Computed values

Task: estimate the r²SCAN+rVV10 result for a bilayer of H-WSeTe (Se-W-Te from the bottom) in AbA CaC stacking (sites lettered from the bottom, anions in capitals) (remark: not checked against measurements).
Answer: E_VBM(K) − E_vac (top side) -4.081 eV, VBM weight on layer 1 from the bottom 99 %, VBM weight on layer 2 from the bottom 1 %, K-point conduction-band minimum (CBM) measured from the upper-surface vacuum level -3.300 eV, projected weight of the lowest-energy conduction band state on layer 1 from the bottom 0.00 % and projected weight of the lowest-energy conduction band state on layer 2 from the bottom 100 %

Q: What does HSE06 on r²SCAN+rVV10 geometries give for a bilayer of WSiGeN4 (N-Si-N-W-N-Ge-N from the bottom) in AbBcBbA CbBaBbC stacking (site order: bottom to top, uppercase = anion) (remark: not checked against measurements)?
A: The valence band maximum at the Γ point with respect to the top-surface vacuum level is -5.843 eV, the VBM weight on layer 1 from the bottom is 1 %, the VBM weight on layer 2 from the bottom is 99 %, the K-point conduction-band minimum (CBM) measured from the upper-surface vacuum level is -4.120 eV, the projected weight of the lowest-energy conduction band state on layer 1 from the bottom is 100 % and the projected weight of the lowest-energy conduction band state on layer 2 from the bottom is 0.00 %.

Task: estimate the optB86b-vdW result for a bilayer of GaSe-type GaInS2 (S-Ga-In-S from the bottom) on GaSe in AbbA CaaC stacking (site order bottom to top, uppercase = anion, coherently strained layers) (remark: not checked against measurements).
Answer: E_VBM − E_vac (top side) -6.164 eV and CB edge position vs. top vacuum level -4.854 eV

Task: estimate the r²SCAN+rVV10 result for a bilayer of PtSSe (Se-Pt-S from the bottom) on PtSSe (S-Pt-Se from the bottom) in AbC AcB stacking (sites lettered from the bottom, anions in capitals) (remark: not checked against measurements).
Answer: VBM relative to the vacuum level above (at 0.25 of the way from Γ to K) -6.329 eV, VBM weight on layer 1 from the bottom 53 %, VBM weight on layer 2 from the bottom 47 %, E_C − E_vac (vacuum above, CBM at k = Γ + 0.50(M − Γ)) -5.043 eV, projected weight of the lowest-energy conduction band state on layer 1 from the bottom 45 % and projected weight of the lowest-energy conduction band state on layer 2 from the bottom 55 %

Q: What does DFT-LDA give for the MoSi2N4/MoSi2N4 bilayer at 0° twist in AbBcBbA BcCaCcB registry (biaxial strain of +2%, stacking sequence read from the bottom up, capital letters denote anions) (remark: not checked against measurements)?
A: The E_VBM − E_vac (top side) is -5.182 eV and the CB edge position vs. top vacuum level is -4.070 eV.

Task: estimate the optB86b-vdW result for a HfSSe (S-Hf-Se from the bottom) on SnS2 bilayer in AbC BcA stacking (site order bottom to top, uppercase = anion, coherently strained layers) (remark: not checked against measurements).
Answer: E_VBM − E_vac (top side) -5.865 eV and CB edge position vs. top vacuum level -5.409 eV

Q: What does rev-vdW-DF2 with spin-orbit coupling give for a homobilayer of antiparallel GaSe-type AlSe in the AbbA BaaB configuration (site order: bottom to top, uppercase = anion) (remark: not checked against measurements)?
A: The VBM relative to the vacuum level above (at 0.21 of the way from Γ to K) is -5.779 eV, the VBM weight on layer 1 from the bottom is 50 %, the VBM weight on layer 2 from the bottom is 50 %, the conduction band edge at M with respect to the vacuum level above the slab is -4.164 eV, the projected weight of the lowest-energy conduction band state on layer 1 from the bottom is 50 % and the projected weight of the lowest-energy conduction band state on layer 2 from the bottom is 50 %.

Task: estimate the DFT-LDA result for SnS-structured monolayer SiS (polar input structure, geometry optimized) (remark: not checked against measurements; another form is lower than the polar one).
Answer: E_VBM − E_vac (top side) -5.391 eV and CB edge position vs. top vacuum level -4.308 eV

Q: What does r²SCAN+rVV10 give for SnSSe on HfSe2 with the S plane at the interface (S-Sn-Se upward), AbC AbC stacking (site order bottom to top, uppercase = anion, coherently strained layers) (remark: not checked against measurements)?
A: The valence band maximum at the Γ point with respect to the top-surface vacuum level is -5.668 eV, the VBM weight on layer 1 from the bottom is 100 %, the VBM weight on layer 2 from the bottom is 0.00 %, the conduction band edge at M with respect to the vacuum level above the slab is -5.101 eV, the projected weight of the lowest-energy conduction band state on layer 1 from the bottom is 14 % and the projected weight of the lowest-energy conduction band state on layer 2 from the bottom is 86 %.

Q: What does optB86b-vdW give for SnSSe on SnSe2 with the S plane at the interface (S-Sn-Se upward), AbC AbC stacking (site order bottom to top, uppercase = anion, coherently strained layers) (remark: not checked against measurements)?
A: The E_VBM − E_vac (top side) is -5.842 eV and the CB edge position vs. top vacuum level is -5.337 eV.

Q: What does r2SCAN meta-GGA give for an SnS-type monolayer of SnSiSe2 (Si and Se above, Sn and Se below) (polar input structure, geometry optimized) (remark: not checked against measurements; another form is lower than the polar one)?
A: The E_VBM − E_vac (top side) is -5.597 eV and the CB edge position vs. top vacuum level is -4.404 eV.

Task: estimate the rev-vdW-DF2 with spin-orbit coupling result for a bilayer of α-In2Se3-type Al2Te3 (fourfold side up) on α-In2Se3-type Al2Te3 (fourfold side down) in AbBcA BcAaB stacking (site order: bottom to top, uppercase = anion) (remark: not checked against measurements).
Answer: VBM with respect to the top-side vacuum level (at 0.26 of the way from Γ to M) -4.343 eV, VBM weight on layer 1 from the bottom 50 %, VBM weight on layer 2 from the bottom 50 %, E_C − E_vac (vacuum above, CBM at k = Γ + 0.87(M − Γ)) -3.661 eV, projected weight of the lowest-energy conduction band state on layer 1 from the bottom 50 % and projected weight of the lowest-energy conduction band state on layer 2 from the bottom 50 %

Q: What does DFT-LDA give for a stack of two MoSSe monolayers with opposing dipoles (S-Mo-Se/Se-Mo-S) in the AbA BcB arrangement (biaxial strain of -2%, stacking sequence read from the bottom up, capital letters denote anions) (remark: not checked against measurements)?
A: The E_VBM − E_vac (top side) is -6.178 eV and the CB edge position vs. top vacuum level is -4.835 eV.

Q: What does rev-vdW-DF2 give for monolayer AlS isostructural with GaSe, on a monolayer of polar Ga2S3 isostructural with α-In2Se3 ((1×1)/(1×1) supercell, polar-layer lattice strained to fit, out-of-plane dipole of the polar layer away from the GaSe-type AlS on its sixfold side) (remark: not checked against measurements)?
A: The E_VBM − E_vac (top side) is -6.338 eV and the CB edge position vs. top vacuum level is -5.096 eV.

Q: What does HSE06 on r²SCAN+rVV10 geometries give for a two-layer stack of CdI2-type ZnCl2 atop HfS2 in antiparallel AbC BaC order (site order bottom to top, uppercase = anion, coherently strained layers) (remark: not checked against measurements)?
A: The valence band maximum at the Γ point with respect to the top-surface vacuum level is -6.885 eV, the VBM weight on layer 1 from the bottom is 100 %, the VBM weight on layer 2 from the bottom is 0.00 %, the conduction band edge at M with respect to the vacuum level above the slab is -4.946 eV, the projected weight of the lowest-energy conduction band state on layer 1 from the bottom is 100 % and the projected weight of the lowest-energy conduction band state on layer 2 from the bottom is 0.00 %.

Task: estimate the optB86b-vdW result for a stack of two WSSe monolayers with opposing dipoles (S-W-Se/Se-W-S) in the AbA BcB arrangement (biaxial strain of +4%, stacking sequence read from the bottom up, capital letters denote anions) (remark: not checked against measurements).
Answer: E_VBM − E_vac (top side) -5.631 eV and CB edge position vs. top vacuum level -4.857 eV